Calculated properties

harmonic transition-state theory on optB88-vdW//rev-vdW-DF2 run on reaction Ru(PhEt)(chd)* + O* → Ru(chd)* + cyclo[C(CH2CH3)(O)CHCHCHCHCH]* on Ru(0001) precovered with 7.5 O per nm², 1.59 nm² cell, PhEt: ethylbenzene, chd: 1,3-cyclohexadiene (remark: the same calculation in rev-vdW-DF2 missed its lab check on clean surfaces' barriers; only an estimate, as no saddle converged; may be too fast, as any rise to the separated fragments isn't counted) finished: log10 of the forward rate constant in s⁻¹ (200 °C, per site at unit coverages) = -5.8, log10 of the forward rate constant in s⁻¹ (300 °C, per site at unit coverages) = -2.5, log10 of the forward rate constant in s⁻¹ (400 °C, per site at unit coverages) = -0.2
harmonic transition-state theory on optB88-vdW//rev-vdW-DF2 run on the reaction Mo(PF3)6* → Mo(PF3)5* + PF3* on Mo(110) (remark: the same calculation in rev-vdW-DF2 missed its lab check on barriers; only an estimate, as no saddle converged; a reactant or product has no intact minimum; further bonds break past the saddle) finished: log10 of the forward rate constant in s⁻¹ (200 °C) = 2.6, log10 of the forward rate constant in s⁻¹ (300 °C) = 4.3, log10 of the forward rate constant in s⁻¹ (400 °C) = 5.5, log10 of the reaction probability per collision from the gas (300 °C) = -8.8